According to r²SCAN, ScAlTiO$_{5}$ (space group Pnma) has a ΔH$_{f}$ of -3.5 eV/atom.
At the r²SCAN+rVV10 level, Cu2Ga2TaSe5 (space group P-1) shows a ΔH$_{f}$ of -0.6 eV/atom.